First-principles data

Crystal & System & Theory & Remark & Result \\
\hline
aqueous SiF$_3$-NHCH$_3$ + HF + H$_3$O⁺ reaction (Si–N cleavage, SiCN cluster model) & associative reaction path, 1 M etchant as a preformed complex, 3 added explicit waters & DLPNO-CCSD(T)/CBS//B3LYP-D4 plus ωB97M-V/SMD solvation & this method missed its lab check; the change with temperature is unreliable; ωB97M-V's Si-N barriers are far below those from measured etch rates & per-bond log10 TST rate (rate in s⁻¹) for 1 M preassociated etchant at T = 80 °C 1.6 \\
aqueous ring-opening hydrolysis of Si(NH$_2$)$_2$NH(SiH$_2$NH)$_3$ (a cluster representing silicon nitride) via H$_3$PO$_4$-assisted Si–N cleavage at Si(NH$_2$)$_2$-NH & 3 additional explicit water molecules, 1 M etchant, associative mechanism & ωB97M-V/C-PCM//B3LYP-D4 & this method missed its lab check; the change with temperature is unreliable; probably overstates the barrier, as another protonated group would leave first; another path, with a much lower barrier, may be taken instead; ωB97M-V's Si-N barriers are far below those from measured etch rates & log₁₀(k$_{TST}$/s⁻¹) per bond (80 °C, [etchant] = 1 M) 4.8; log₁₀(k$_{TST}$/s⁻¹) per bond (160 °C, [etchant] = 1 M) 4.5 \\
aqueous SiF$_3$-OSiH$_3$ + HF reaction (Si–O cleavage, SiO$_2$ cluster model) & etchant at 1 mol/L, no additional explicit waters, associative path & PBE0-D3(BJ)/SMD//B3LYP-D4 & this method missed its lab check; the change with temperature is unreliable & log₁₀(k$_{TST}$/s⁻¹) per bond (80 °C, [etchant] = 1 M) -3.1 \\
NH$_3$-mediated hydrolytic B-O cleavage of BF$_2$-OSi(OH)$_3$ (a cluster representing borosilicate glass) in water & 3 additional explicit water molecules, 1 M etchant, associative mechanism & r²SCAN-D4/SMD//B3LYP-D4 & this method missed its lab check; the change with temperature is unreliable; rough, as its top isn't a saddle & log₁₀(k$_{TST}$/s⁻¹) per bond (80 °C, [etchant] = 1 M) 2.0 \\
aqueous Si(OH)$_3$-OSiH$_3$ + H$_3$PO$_4$ reaction (Si–O cleavage, SiO$_2$ cluster model) & etchant at 1 mol/L, no additional explicit waters, associative path & PBE0-D3(BJ)/SMD//B3LYP-D4 & this method missed its lab check; the change with temperature is unreliable & log₁₀(k$_{TST}$/s⁻¹) per bond (80 °C, [etchant] = 1 M) 0.2; log₁₀(k$_{TST}$/s⁻¹) per bond (160 °C, [etchant] = 1 M) 0.7 \\
the aqueous oxidation of the In-P bond of InCl2(H2O)-PH2 (a cluster model of InP) by Br2 & 3 further explicit waters, etchant at 1 mol/L, multistep oxidation & r²SCAN-D4/SMD//B3LYP-D4 & this method missed its lab check; the change with temperature is unreliable; rough, as its top isn't a saddle; the metal has fewer neighbors than in many solids, so may react far more easily than its film; the metal may hold too few waters; ωB97M-V's barriers on metals are below measured ones & log₁₀(k$_{TST}$/s⁻¹) per bond (80 °C, [etchant] = 1 M) 8.4 \\
NH$_3$-assisted hydrolysis of the Si–O bond at Si(OH)$_2$-O in ring Si(OH)$_2$O(SiH$_2$O)$_2$, a cluster model of strained SiO$_2$, in aqueous solution & 3 additional explicit water molecules, 1 M etchant, associative mechanism & LC-ωPBE-D3(BJ)/SMD//B3LYP-D4 & this method missed its lab check; the change with temperature is unreliable & log₁₀(k$_{TST}$/s⁻¹) per bond (80 °C, [etchant] = 1 M) 3.7 \\
H$_3$O⁺-promoted hydrolysis of the Ge–O bond of the SiGe oxide model cluster Ge(OH)$_3$-OSiH$_3$ in water & cluster-continuum, 1 added explicit waters, etchant at 1 M, addition–elimination via an adduct & DLPNO-CCSD(T)/CBS//B3LYP-D4 plus ωB97M-V/SMD solvation & this method missed its lab check; the change with temperature is unreliable; with so few waters the barrier may be far off & log₁₀(k$_{TST}$/s⁻¹) per bond (80 °C, [etchant] = 1 M) 1.8; log₁₀(k$_{TST}$/s⁻¹) per bond (160 °C, [etchant] = 1 M) 2.3 \\
Si-Ge bond breaking by H2O in the water-solvated SiF$_3$-Ge(SiH$_3$)$_3$ cluster model of SiGe & pure water, 3 explicit water molecules added, via the associative pathway & LC-ωPBE-D3(BJ)/SMD//B3LYP-D4 & this method missed its lab check; the change with temperature is unreliable; ωB97M-V's barriers for Ge and SiGe are far above those from measured etch rates & per-bond log10 TST rate (rate in s⁻¹) in water alone at T = 80 °C 0.9; per-bond log10 TST rate (rate in s⁻¹) in water alone at T = 160 °C 1.6 \\
oxidative attack of H$_2$O$_2$ together with NH$_3$ on the Si–Si bond of the silicon model cluster SiH(OH)$_2$-SiH$_3$ in water & 1 mol dm⁻³ preassociated etchant, 3 further water molecules treated explicitly, oxidation in more than one elementary step & PBE0-D3(BJ)/SMD//B3LYP-D4 & this method missed its lab check; the change with temperature is unreliable & per-bond log10 TST rate (rate in s⁻¹) for 1 M preassociated etchant at T = 80 °C 5.0 \\
aqueous cleavage of the Si-N bond of Si(OPO(OH)2)(OH)2-NHSiH3 (a cluster model of nitride in phosphoric acid) by OH⁻ with N(CH3)4⁺ & associative reaction path, 1 M etchant as a preformed complex, 3 added explicit waters & r²SCAN-D4/SMD//B3LYP-D4 & this method missed its lab check; the change with temperature is unreliable; ωB97M-V's Si-N barriers are far below those from measured etch rates & per-bond log10 TST rate (rate in s⁻¹) for 1 M preassociated etchant at T = 80 °C 3.8 \\
aqueous Si(OH)$_3$-OSi(OH)$_3$ + H$_3$PO$_4$ reaction (Si–O cleavage, SiO$_2$ cluster model) & 2 additional explicit water molecules, 1 M etchant, associative mechanism & r²SCAN-D4/SMD//B3LYP-D4 & this method missed its lab check; the change with temperature is unreliable & log₁₀(k$_{TST}$/s⁻¹) per bond (80 °C, [etchant] = 1 M) 1.1; log₁₀(k$_{TST}$/s⁻¹) per bond (160 °C, [etchant] = 1 M) 1.4 \\
the aqueous cleavage of the Si-Si bond of Si(OH)3-Si(OH)3 (a cluster model of silicon) by HF & 3 further explicit waters, etchant at 1 mol/L, associative path & ωB97M-V/C-PCM//B3LYP-D4 & this method missed its lab check; the change with temperature is unreliable & log₁₀(k$_{TST}$/s⁻¹) per bond (80 °C, [etchant] = 1 M) -1.3 \\
the aqueous oxidation of the Al-P bond of AlCl2(H2O)-PH2 (a cluster model of AlP) by H2O2 & 3 further explicit waters, etchant at 1 mol/L, multistep oxidation & LC-ωPBE-D3(BJ)/SMD//B3LYP-D4 & this method missed its lab check; the change with temperature is unreliable; the metal has fewer neighbors than in many solids, so may react far more easily than its film; the metal may hold too few waters; ωB97M-V's barriers on metals are below measured ones & log₁₀(k$_{TST}$/s⁻¹) per bond (80 °C, [etchant] = 1 M) -3.1 \\
Si–H bond of Si(CH$_3$)$_3$–H, a cluster model of hydrogen-rich SiC or SiCO, cleaved by OH⁻ in water & 3 additional explicit water molecules, 1 M etchant, associative mechanism & ωB97M-V/C-PCM//B3LYP-D4 & this method missed its lab check; the change with temperature is unreliable & log₁₀(k$_{TST}$/s⁻¹) per bond (80 °C, [etchant] = 1 M) -1.3 \\
bond-breaking attack by aqueous H$_2$O$_2$, whose O–O bond stays intact, on the Sn–O bond of the Sn-silicate model cluster SnF$_3$–OSi(OH)$_3$ & 3 extra explicit H2O, [etchant] = 1 M, incoming ligand coordinates to the metal first & ωB97M-V/C-PCM//B3LYP-D4 & this method missed its lab check; the change with temperature is unreliable; the metal has fewer neighbors than in many solids, so may react far more easily than its film; the metal may hold too few waters; ωB97M-V's barriers on metals are below measured ones; forms with a further bridge, which can be much lower, were left out & log₁₀(k$_{TST}$/s⁻¹) per bond (80 °C, [etchant] = 1 M) 4.5 \\
aq. H$_2$O$_2$ oxidation of Ge(SiH$_3$)(OH)$_2$-SiH$_3$ (Ge-Si bond, SiGe cluster model) & 6 extra explicit H2O, [etchant] = 1 M, multistep oxidation pathway & ωB97M-V/SMD//B3LYP-D4 & this method missed its lab check; the change with temperature is unreliable; ωB97M-V's barriers for Ge and SiGe are far above those from measured etch rates & log₁₀(k$_{TST}$/s⁻¹) per bond (80 °C, [etchant] = 1 M) -0.9 \\
aqueous oxidation of the Si-Si bond of SiH-Si at a corner of a ten-atom cage cut from silicon and capped with H, as on a (111) face (a cluster model of silicon) by H2SO5 & +3 explicit H2O, [preassociated etchant] = 1 M, one-step oxidation & LC-ωPBE-D3(BJ)/SMD//B3LYP-D4 & this method missed its lab check; the change with temperature is unreliable & per-bond log10 TST rate (rate in s⁻¹) for 1 M preassociated etchant at T = 80 °C -12.3; per-bond log10 TST rate (rate in s⁻¹) for 1 M preassociated etchant at T = 130 °C -10.4 \\
Si(OH)$_3$-F + H$_3$O⁺(aq) (acid hydrolysis, Si–F cleavage) & 2 additional explicit water molecules, 1 M etchant, associative mechanism & LC-ωPBE-D3(BJ)/SMD//B3LYP-D4 & this method missed its lab check; the change with temperature is unreliable; probably too high, as the hydronium must stay beside the bond & log₁₀(k$_{TST}$/s⁻¹) per bond (80 °C, [etchant] = 1 M) -1.4; log₁₀(k$_{TST}$/s⁻¹) per bond (160 °C, [etchant] = 1 M) -0.2 \\
Si–N bond cleavage in Si(CH$_3$)(NH$_2$)$_2$-NHSiH$_3$ (SiCN cluster model) by OH⁻ and N(CH$_3$)$_4$⁺ in aqueous solution & associative reaction path, 1 M etchant as a preformed complex, 3 added explicit waters & ωB97M-V/C-PCM//B3LYP-D4 & this method missed its lab check; the change with temperature is unreliable; ωB97M-V's Si-N barriers are far below those from measured etch rates & per-bond log10 TST rate (rate in s⁻¹) for 1 M preassociated etchant at T = 80 °C -0.7 \\
Ge-H bond breaking of GeH$_2$(SiH$_3$)-H, modeling SiGe, by HF together with H$_3$O⁺ in aqueous medium & reactants plus 3 explicit H2O, preformed etchant complex conc. 1 M, direct non-adduct route & DLPNO-CCSD(T)/CBS//B3LYP-D4 plus ωB97M-V/SMD solvation & this method missed its lab check; the change with temperature is unreliable; ωB97M-V's barriers for Ge and SiGe are far above those from measured etch rates & per-bond log10 TST rate (rate in s⁻¹) for 1 M preassociated etchant at T = 80 °C -10.5 \\
the aqueous cleavage of the Hf-O bond of Hf(OH)3-OHf(OH)3 (a cluster model of HfO2) by water & 6 further explicit waters, in pure water, hydrolysis & PBE0-D3(BJ)/SMD//B3LYP-D4 & this method missed its lab check; the change with temperature is unreliable; the metal has fewer neighbors than in many solids, so may react far more easily than its film; the metal may hold too few waters; ωB97M-V's barriers on metals are below measured ones; forms with a further bridge, which can be much lower, were left out & per-bond log10 TST rate (rate in s⁻¹) in water alone at T = 80 °C 5.2; per-bond log10 TST rate (rate in s⁻¹) in water alone at T = 160 °C 6.6 \\
Sc–N bond cleavage in ScCl$_2$(H$_2$O)-NHSc(OH)$_2$(H$_2$O) (a cluster model of ScN) by F⁻ in aqueous solution & 3 extra explicit H2O, [etchant] = 1 M, incoming ligand coordinates to the metal first & PBE0-D3(BJ)/SMD//B3LYP-D4 & this method missed its lab check; the change with temperature is unreliable; the metal has fewer neighbors than in many solids, so may react far more easily than its film; the metal may hold too few waters; ωB97M-V's barriers on metals are below measured ones; forms with a further bridge, which can be much lower, were left out & log₁₀(k$_{TST}$/s⁻¹) per bond (80 °C, [etchant] = 1 M) 4.5 \\
the aqueous oxidation of the Si-Si bond of SiH(SiH3)2-SiH3 (a cluster model of silicon) by HO2⁻ & 4 further explicit waters, etchant at 1 mol/L, multistep oxidation & ωB97M-V/C-PCM//B3LYP-D4 & this method missed its lab check; the change with temperature is unreliable & log₁₀(k$_{TST}$/s⁻¹) per bond (80 °C, [etchant] = 1 M) 4.9 \\